amorphous SiO$_{2}$ surface with 4.1 OH groups per nm², band of the scissor of CH2 bonded to two C (mixed with the antisymmetric deformation of CH3 bonded to C; one mode per cell) at the reacting site after the step O-H* + O-Si(nPr)Cl2* → (O)2Si(nPr)Cl* + HCl (earlier: Si(nPr)Cl3 binds at O-H and loses Cl as HCl), cell area 1.5 nm² | rev-vdW-DF2 (remark: such values missed their lab check in r2SCAN+rVV10; one small patch, and a learned potential made the glass; the product may have lower forms) | harm. freq. 1436 cm⁻¹
clean Mo(110), band of the Ga-C stretch of CH3 bonded to Ga and Mo (one mode per cell) at the reacting site after the step GaMe3 → GaMe2* + Me*, cell area 1.1 nm² | PBEsol (remark: such values missed their lab check in r2SCAN+rVV10; the product may have lower forms) | harm. freq. 437 cm⁻¹
ordered Hf$_{0.5}$Zr$_{0.5}$O$_{2}$ (space group No. 7), pair made of silicon on the hafnium site and tantalum on the hafnium site ($\mathrm{Si_{Hf}}$–$\mathrm{Ta_{Hf}}$), polar orthorhombic phase, Hf and Zr in alternate (001) planes, charge +1, C1 symmetry, local vibrational mode: the 3rd highest of 3 | RPBE at r2SCAN's lattice (remark: its lab check passed, but had no case like this; may lie within the host's longitudinal optical band) | harm. freq. 770 cm⁻¹
Ge-I, pair made of a substitutional boron dopant and a lithium interstitial ($\mathrm{B_{Ge}}$–$\mathrm{Li_{i}}$), at the measured lattice, charge 0, C3v symmetry, local vibrational mode: the highest of 4, mainly a stretch of Ge-B | r2SCAN (remark: may depend on the cell's size and k-points) | harm. freq. 570 cm⁻¹ | vibrational frequency in the harmonic approximation with lithium-6 rather than lithium-7 in the defect centre 572 cm⁻¹ | harmonic vibrational frequency with the defect's ¹¹B replaced by ¹⁰B 595 cm⁻¹
w-AlN, nitrogen-on-aluminum antisite ($\mathrm{N_{Al}}$), charge +3, Cs symmetry, local vibrational mode: the highest of 2, mainly a stretch of N-N | r2SCAN | harm. freq. 1111 cm⁻¹ | harmonic vibrational frequency with the defect's ¹⁴N replaced by ¹⁵N 1086 cm⁻¹ | harmonic vibrational wavenumber after ¹⁴N → ¹⁵N isotopic substitution of one N atom 1.34 Å from the defect's N 1103 cm⁻¹
(0001) face of 4H-SiC with each surface silicon capped by a single OH group, band of the Si-O stretch of OH bonded to Si (the lower in wavenumber of 2 such; 8 modes per cell) at the reacting site before the step O-H* + MoO2Cl2 → O-MoO2Cl* + HCl, cell area 1.0 nm² | PBEsol (remark: an idealized termination) | intensity-weighted average harmonic wavenumber 833 cm⁻¹
molybdenite (MoS$_{2}$) (space group No. 194), pair made of carbon on the sulfur site and carbon on the sulfur site ($\mathrm{C_{S}}$–$\mathrm{C_{S}}$), 2H polytype, at the measured lattice, charge -2, D3h symmetry, local vibrational mode: the 3rd highest of 4, shared by the defect's C and C, 2-fold degenerate | HSE06 | harm. freq. 708 cm⁻¹
ZB InP, pair made of oxygen on the phosphorus site and silicon on the indium site ($\mathrm{O_{P}}$–$\mathrm{Si_{In}}$), charge 0, Cs symmetry, local vibrational mode: the highest of 8, mainly a stretch of Si-O | r2SCAN | harm. freq. 882 cm⁻¹ | harmonic mode frequency ω (64-site supercell, Brillouin zone sampled at one point) 878 cm⁻¹ | harmonic vibrational frequency with ¹⁸O substituted for ¹⁶O at the defect O atom 851 cm⁻¹ | harmonic wavenumber for ²⁸Si → ³⁰Si isotopic substitution at the Si atom of the defect 871 cm⁻¹